Simulation summary

We ran r2SCAN on a Ga atom (neighbours O at 1.79, 1.82, 1.82 and 1.92 Å; nearest metal Zn at 2.94 Å; 2.55 Å from the defect) at interstitial H (charge +1; as a hydroxyl; nearest metals Ga at 2.6 Å, In at 2.8 Å, Ga at 2.9 Å, Zn at 3.0 Å and Zn at 3.4 Å) in low-density amorphous InGaZnO4 (4.75 g/cm³) (remark: not checked against measurements; a learned potential made the glass; without the cell's charged background, about 0.2 eV higher per unit of positive charge; with the core hole its sign may differ) and found that its initial-state Ga 1s binding-energy shift (relative to its element's mean in the defect-free film) is 0.48 eV and its initial-state Ga 1s binding-energy shift (relative to the same atom without the defect) is 0.64 eV.